Compound & System & Functional & Remark & Mean high-frequency relative permittivity \\
\hline
polar o-Hf$_{0.5}$Zr$_{0.5}$O$_2$ with 12.5% of the cations replaced by Ho and 3.12% of the O sites left vacant as compensation & no applied stress, one SQS realization with cell contents Hf$_{14}$Zr$_{14}$Ho$_4$O$_{62}$ & DFT (LDA) & not checked against measurements & 5.16 \\
ZrO$_2$ in the monoclinic P21/c phase, V substituting on 3.12% of cation sites and N on 1.56% of anion sites & no applied stress, one SQS realization with cell contents Zr$_{31}$VO$_{63}$N & DFT-PBEsol & not checked against measurements & 5.42 \\
Y,Cl-codoped polar orthorhombic ZrO$_2$ (Pca2₁) with Y on 3.12% of cation sites and Cl on 1.56% of anion sites & no applied stress, one SQS realization with cell contents Zr$_{31}$YO$_{63}$Cl & DFT-HSE06 & not checked against measurements & 4.68 \\
tetragonal (P42/nmc) HfO2 with Sc on 6.25% of the cation sites and H on 3.12% of the anion sites & stress-free, one quasi-random Hf30Sc2O62H2 cell & r²SCAN+rVV10 & not checked against measurements; the cell is held, and may deform if free & 4.77 \\